Calculated properties

Cmcm Pd3Te2(110) on P-3m1 BaMg2As2(0001) / r2SCAN+rVV10 (remark: this method failed a lab check: work of separation) / ideal work of separation (W$_{sep}$): 1.19 J/m²